| Crystal | Space group | Case | Functional | Remark | Al 2p core-level shift relative to the perfect crystal [eV] | Initial-state contribution to the Al 2p core-level shift relative to the perfect crystal [eV] | Final-state contribution to the Al 2p core-level shift relative to the perfect crystal [eV] |
|---|---|---|---|---|---|---|---|
| α-Al2O3 | R-3c, #167 | complex formed by a gallium dopant on an aluminum site and a nitrogen dopant on an oxygen site, charge -1, atom: Al with 1 N at 1.82 Å and 5 O at 1.87 to 2.02 Å, 1.8 Å from the defect | r2SCAN ΔSCF | such values missed their lab check, which had only other elements | -1.12 | -1.01 | -0.11 |